Calculated properties

Formula & System & Theory & Remark & C_Q (e²qQ/h) of ¹¹⁵In [MHz] & Quadrupole asymmetry parameter η \\
\hline
melt-quenched amorphous InGaZnO4 (quench rate 270 K/ps) & In atom (bonded to 5 O; to 6 O without the defect; 2.12 Å from the defect) at an O vacancy (charge +2; the missing O was bonded to 1 In, 1 Ga and 1 Zn; nearest metals Zn at 1.7 Å, In at 2.1 Å, Ga at 2.9 Å, Zn at 3.2 Å and Zn at 3.5 Å) & r²SCAN & such values missed their lab check, which had only other elements; a learned potential made the glass; includes a lasting rearrangement of the glass & 170 & 0.47 \\